Within DFT (r2SCAN), CaInAlS₄ (space group Cmcm) (at 600 K) is found to have a median velocity of phonons carrying heat along the best-conducting direction of 2.3 km/s and a median relaxation time τ of the heat carriers in the direction of maximum thermal conductivity of 5.1 ps.
Within r²SCAN+rVV10, AgGaSiSe4 (space group I-4) is found to have a 1D u_rms(Ag) at 0 K of 0.052 Å, a 1D u_rms(Ga) at 0 K of 0.045 Å, a 1D u_rms(Si) at 0 K of 0.050 Å and a 1D u_rms(Se) at 0 K of 0.045 Å.